Task: estimate the DFT (r2SCAN) result for Sc₃PtZn₂ (space group #164).
Answer: bulk resistivity at room temperature 41.7 μΩ-cm

Q: What does DFT (PBEsol) give for Cs2AgTaSe4 (space group Fddd) (-1% uniaxial strain along [010])?
A: The a-axis length is 6.045 angstrom, the b is 14.31 angstrom, the cell length c is 25.15 angstrom, the theoretical density is 5.316 g cm⁻³, the average nearest-neighbor distance is 2.734 angstrom and the minimum first-shell coordination distance d_min of Ag is 2.613 angstrom.

Q: What does DFT (PBEsol) give for CuAl₇ (space group #2) (on the lattice of AgAl7)?
A: The near-Fermi-level density of states (DOS, window half-width ≈ 0.2 eV) is 0.361 states/eV per atom.

Task: estimate the DFT (PBEsol) result for HfTiGe₂C₄ (space group #156) (remark: doubtful).
Answer: ε_s 18.8

Q: What does DFT-LDA give for SnGe (space group #187) (+1.5% uniaxial strain along [0001])?
A: The near-Fermi-level density of states (DOS, window half-width ≈ 0.2 eV) is 0.043 states/eV per atom, the energy relative to the unstrained structure is 2.312 meV per atom and the uniaxial stress (tension positive) is 1.791 GPa.

Q: What does DFT (PBEsol) give for Hf3ZrC4 (space group Pmmm) (on the lattice of Hf3TaC4)?
A: The near-Fermi-level density of states (DOS, window half-width ≈ 0.2 eV) is 0.135 states/eV per atom.

Task: estimate the DFT (PBEsol) result for half-Heusler ZrRhBi.
Answer: average volume per atom 21.4 Å^3/atom

Q: What does DFT (PBEsol) give for MgPbSn₂Te₄ (space group #10)?
A: The minimum optical phonon frequency ω_min at the Γ point (imaginary modes negative) is 32.82 1/cm.

Q: What does r²SCAN+D3(BJ)-ATM give for LaNaOTe (space group P4/nmm)?
A: The minimum optical phonon frequency ω_min at the Γ point (imaginary modes negative) is 59.86 1/cm, the mean electronic dielectric constant ε_∞ is 5.483, the mean long-wavelength refractive index is 2.341 and the extraordinary minus ordinary refractive index is -0.101.

Task: estimate the r²SCAN+rVV10 result for ZrMnCoGe (space group #216) (+1.5% biaxial strain in the (001) plane).
Answer: computed minimum direct energy gap 0.422 eV

Q: What does DFT (PBEsol) give for CsRbOsO2F4 (space group Cm) (+1.5% biaxial strain in the (001) plane) (remark: doubtful)?
A: The ε_s is 10.7.

Q: What does DFT (r2SCAN) give for Ir₂PtNi (space group #119) (remark: without LO-TO splitting)?
A: The highest-frequency Γ mode without LO–TO splitting is 222 1/cm.

Task: estimate the GW (G0W0@PBEsol) result for Ba2AlTaO6 (space group Fm-3m) (at 10 GPa).
Answer: computed minimum direct energy gap 5.384 eV

Q: What does rVV10 give for Cu₂SbPS₈ (space group #5)?
A: The hole effective mass (harmonic mean over directions) is 1.262 m_0, the shear modulus (VRH average) is 7.20 GPa, the VRH Young's modulus is 19.29 GPa, the highest Gamma-point phonon wavenumber of the calculated cell is 558.6 1/cm, the mixing energy relative to CuPS₄ and CuSbS₄ in the P1̄ structure is -1.539 meV per atom and the ν (Hill average) is 0.340.

Task: estimate the PBEsol+D3(BJ) result for magnesium telluride (MgTe) (space group #160) (+1% biaxial strain in the (0001) plane).
Answer: energy relative to the unstrained structure 1.189 meV per atom and average in-plane stress (tensile positive) 0.598 GPa

Task: estimate the DFT (PBEsol) result for Y₆WO₁₂ (space group #148) (+3% biaxial strain in the (11-20) plane, other dimensions held).
Answer: minimum optical phonon frequency ω_min at the Γ point (imaginary modes negative) 94.18 1/cm, mean electronic dielectric constant ε_∞ 4.556 and mean long-wavelength refractive index 2.134